Calculated properties

crystal & space group & system & method & result \\
\hline
Rb$_5$NaAl$_3$O$_3$(BO$_3$)$_3$ & P1 & - & hybrid DFT (HSE06) & calculated direct band gap 4.90 eV \\
Sc$_4$Zr$_2$Cu$_8$Be$_{12}$Zn$_3$ & I4/mmm & - & DFT (r2SCAN) & total magnetic moment per atom 0.00 Bohr magnetons per atom \\
K2AgBi & Cmcm & - & r2SCAN+rVV10 & mass density 4.72 g/cm3; energy above the lowest-energy combination of other phases -17 meV/atom; atomization energy per atom 2.29 eV per atom \\
Hg$_7$Zn$_8$MnSe$_8$S$_8$ & R3m & - & hybrid DFT (HSE06) & calculated band-gap energy 1.42 eV \\
SrMg$_3$Rh$_2$ & P6/mmm & - & DFT (r2SCAN) & bulk modulus B$_0$ 66 GPa \\
PdTa$_2$O$_7$ & C2/c & - & DFT (r2SCAN) & shear elastic modulus 87 GPa; Young's modulus E 219 GPa \\
Ba$_8$Bi$_2$O$_{11}$ & Cm & - & DFT (r2SCAN) & shear elastic modulus 28 GPa; Young's modulus E 73 GPa \\
Ta3VP4 & P63/mmc & no spin & DFT (r2SCAN) & mass density 9.78 g/cm3; atomization energy per atom 6.23 eV per atom; D(E$_F$) 0.376 per eV per atom \\